Calculated properties

At the r²SCAN+rVV10 level, body-centered tetragonal In(001) on top of monoclinic Ni3Sn4(100) shows a d_min (film–substrate) of 2.51 Å.
At the r²SCAN+rVV10 level, fcc Cu(100) on top of ferroelectric orthorhombic ZrO2(100) shows a d_min (film–substrate) of 2.01 Å and an interface dipole Δ of 0.169 eV.
According to r²SCAN+rVV10, P63/mmc Nb2GaC(0001) on Pbca HfO2(010) has a d_min (film–substrate) of 2.10 Å.
According to r²SCAN+rVV10, cubic RbH(110) on top of cubic MgAl2O4(100), lattice match 3 has a d_min (film–substrate) of 1.66 Å.
According to r²SCAN+rVV10, orthorhombic PbO(100) on top of trigonal SiO2(10-10) has a d_min (film–substrate) of 1.63 Å.
At the r²SCAN+rVV10 level, Fm-3m Rh(100) on Fm-3m SrO(100), fit 2 shows a d_min (film–substrate) of 2.19 Å and an interface dipole Δ of 2.69 eV.
At the r²SCAN+rVV10 level, fcc Ag(100) on top of trigonal SrZn2P2(0001) shows a d_min (film–substrate) of 2.55 Å and an interface dipole Δ of 0.168 eV.
According to r²SCAN+rVV10, tetragonal Ga2Te5(121) on top of cubic InP(100) has a d_min (film–substrate) of 2.33 Å.
At the r²SCAN+rVV10 level, B2 VTc(100) on top of cubic AgSbF6(100) shows a d_min (film–substrate) of 1.82 Å and an interface dipole Δ of -1.27 eV.
At the r²SCAN+rVV10 level, monoclinic NbSb2(001) on top of cubic Lu2O3(110) shows a d_min (film–substrate) of 2.03 Å and an interface dipole Δ of 2.05 eV.
At the r²SCAN+rVV10 level, cubic Ba3SnO(100) on top of orthorhombic Sb2Se3(100), lattice match 3 shows a d_min (film–substrate) of 3.11 Å and an interface dipole Δ of -2.11 eV.
At the r²SCAN+rVV10 level, tetragonal Hf3Si2(100) on top of trigonal BaMg2Bi2(0001) shows a d_min (film–substrate) of 2.56 Å and an interface dipole Δ of 0.314 eV.
According to r²SCAN+rVV10, Pm-3m MgPd(110) on P4/nmm BiOF(001) has a d_min (film–substrate) of 2.00 Å and an interface dipole Δ of 0.741 eV.
At the r²SCAN+rVV10 level, I41/amd Sn(100) on P63/mmc NiAs(10-11), fit 4 shows a d_min (film–substrate) of 2.52 Å and a contact potential difference V_CPD of -0.682 eV.
According to r²SCAN+rVV10, tetragonal PdHg(101) on top of MoSi2-type OsAl2(001) has a d_min (film–substrate) of 2.51 Å and an interface dipole Δ of 1.38 eV.
According to r²SCAN+rVV10, fcc Ag(100) on top of vacancy-ordered double perovskite Cs2ZrCl6(100), lattice match 4 has a d_min (film–substrate) of 3.01 Å and an interface dipole Δ of 1.17 eV.
According to r²SCAN+rVV10, bcc Na(110) on top of hexagonal WS2(0001) has a d_min (film–substrate) of 2.77 Å and an interface dipole Δ of -1.41 eV.
At the r²SCAN+rVV10 level, rhombohedral Y2C(10-14) on top of cubic CsCl(100) shows a d_min (film–substrate) of 2.76 Å.
At the r²SCAN+rVV10 level, hexagonal Hf2S(0001) on top of tetragonal AgYTe2(001) shows a d_min (film–substrate) of 2.85 Å and an interface dipole Δ of 0.423 eV.
At the r²SCAN+rVV10 level, hexagonal NbB2(10-11) on top of hexagonal WSe2(0001) shows a d_min (film–substrate) of 2.86 Å and an interface dipole Δ of 0.308 eV.
According to r²SCAN+rVV10, pyrochlore Bi2Ir2O7(111) on top of hexagonal Li3P(0001) has a d_min (film–substrate) of 1.88 Å and an interface dipole Δ of 1.47 eV.
At the r²SCAN+rVV10 level, Fm-3m Au(111) on P21/m TiS3(001), fit 2 shows a d_min (film–substrate) of 2.81 Å and an interface dipole Δ of 0.223 eV.
At the r²SCAN+rVV10 level, rhombohedral Sb(0001) on top of orthorhombic Ca3SiO(110) shows a d_min (film–substrate) of 2.55 Å and an interface dipole Δ of 1.59 eV.
According to r²SCAN+rVV10, Fm-3m Al(111) on Ibam Ba2ZnBi2(010) has a d_min (film–substrate) of 2.91 Å and an interface dipole Δ of 1.39 eV.
At the r²SCAN+rVV10 level, tetragonal Pd4S(100) on top of olivine-type BeAl2O4(101) shows a d_min (film–substrate) of 2.17 Å and an interface dipole Δ of 0.385 eV.
According to r²SCAN+rVV10, CsCl-type TbZn(110) on top of rhombohedral AlF3(01-12) has a d_min (film–substrate) of 2.15 Å and an interface dipole Δ of -1.92 eV.
According to r²SCAN+rVV10, orthorhombic Y3Ge4(001) on top of orthorhombic Sr2Sn(001) has a d_min (film–substrate) of 2.60 Å and an interface dipole Δ of 1.69 eV.
At the r²SCAN+rVV10 level, fcc Ag(111) on top of orthorhombic GeAsSe(001), lattice match 2 shows a d_min (film–substrate) of 2.70 Å and an interface dipole Δ of 0.246 eV.
At the r²SCAN+rVV10 level, cubic C(111) on top of half-Heusler HoAuSn(110) shows a d_min (film–substrate) of 2.21 Å.
At the r²SCAN+rVV10 level, hexagonal NiSb(10-11) on top of tetragonal AgLaOS(001), lattice match 3 shows a d_min (film–substrate) of 2.24 Å and an interface dipole Δ of 0.539 eV.
According to r²SCAN+rVV10, MAX-phase Ti2AlN(10-10) on top of monoclinic CaTiSiO5(100) has a d_min (film–substrate) of 1.86 Å and an interface dipole Δ of 0.264 eV.
At the r²SCAN+rVV10 level, tetragonal CoPt(001) on top of orthorhombic MgGeN2(010) shows a d_min (film–substrate) of 1.96 Å and an interface dipole Δ of 0.330 eV.